compound	symmetry	system	method	computed lowest direct band-gap energy E_dir [eV]	observed
AIS (AgInS₂)	P-4m2, tetragonal	-	evGW0@r2SCAN	1.282	AgInS2 (chalcopyrite, I-42d): band gap 1.9 eV (298 K, low-temperature form)
Fr5CuO2Po	P4/mmm	+1.5% uniaxial strain along [110], other dimensions held	DFT-HSE06	1.294	-
Mg₂SiSe₄	Fd-3m, cubic	-	HSE12	1.231	-
TiPtSSe3	P3m1	on the lattice of ZrPtSSe3	MS1	0.178	-